DFT results

| Crystal | Symmetry | Method | Remark | Mixing enthalpy with respect to Pm InAlAsSb and Pm InAlPSb [meV/atom] |
|---|---|---|---|---|
| ordered In0.5Al0.5As0.25P0.25Sb0.5 | Pm | PBEsol+D3(BJ) | doubtful: it includes the strain energy of another functional's geometry | 6.681 |